First-principles data

Within vdW-DF3-opt1, the (11-20) face of Ti4InGeN2 (space group P-6m2, #187) (t_film = 7.6 Å) (remark: doubtful: it includes the strain energy of another functional's geometry) is found to have a specific surface energy of 2.11 J m-2. Within hybrid DFT (HSE06), the (001) face of Rh6Zn5B (space group Immm, #71) (t_film = 6.1 Å) (remark: doubtful: it includes the strain energy of another functional's geometry) is found to have a specific surface energy of 1.67 J m-2. The (100) face of K2CdGeSe4 (space group I-42m, #121) (t_film = 4.0 Å) was studied in hybrid DFT (HSE06), where its specific surface energy equals 0.20 J m-2. The (11-20) face of ordered Ag3In0.5Al0.5 (space group R-3, #148) (t_film = 11.5 Å) was studied in HSEsol (remark: doubtful: it includes the strain energy of another functional's geometry), where its specific surface energy equals 0.91 J m-2. The (010) face of Zr5C4N (space group Immm, #71) (t_film = 4.6 Å) was studied in DFT (r2SCAN), where its specific surface energy equals 1.78 J m-2. The (001) face of ScNi2Ge3 (space group I4/mmm, #139) (t_film = 11.9 Å) was studied in DFT-LDA (remark: doubtful: it includes the strain energy of another functional's geometry), where its specific surface energy equals 1.56 J m-2. The (001) face of Fe2Pd5 (space group C2/c, #15) (t_film = 7.0 Å) was studied in DFT (r2SCAN) (remark: doubtful: it includes the strain energy of another functional's geometry), where its specific surface energy equals 1.80 J m-2. Within HISS, the (110) face of Hf2FeIn (space group P4/mmm, #123) (t_film = 4.3 Å) (remark: doubtful: it includes the strain energy of another functional's geometry) is found to have a specific surface energy of 1.74 J m-2. The (10-10) face of Ti2Sn (space group P6_3/mmc, #194) (t_film = 4.1 Å) was studied in DFT (PBEsol), where its specific surface energy equals 1.85 J m-2. Within hybrid DFT (HSE06), the (11-20) surface of Hf2CBi (space group P63/mmc) (6.8 Å film) (remark: doubtful: it includes the strain energy of another functional's geometry) is found to have a specific surface energy of 1.69 J m-2. The (100) face of TiRh2Al (space group I4/mmm, #139) (t_film = 8.2 Å) was studied in DFT (PBEsol), where its specific surface energy equals 2.41 J m-2. Within DFT (r2SCAN), the (100) face of Ba2NiB2O6 (space group C2/m, #12) (t_film = 12.3 Å) is found to have a specific surface energy of 0.79 J m-2.